| crystal | symmetry | case | method | remark | ²⁹Si HFC A_xx (principal value of smallest magnitude) [MHz] | ²⁹Si hyperfine parameter A_2 (principal values ordered by magnitude) [MHz] | ²⁹Si principal hyperfine coupling constant of largest magnitude [MHz] |
|---|---|---|---|---|---|---|---|
| diamond cubic Si | Fd3̄m | defect pair of substitutional C and N in an interstitial position (C(Si)–Nᵢ), charge 0, spin 1/2, about C1 symmetry, nucleus: Si with 4 Si at 2.32 to 2.41 Å, 2.37 Å from the atom with the most spin | hybrid DFT (HSE06) | the isotropic part lacks core polarization | -41.0 | -42.5 | -51.5 |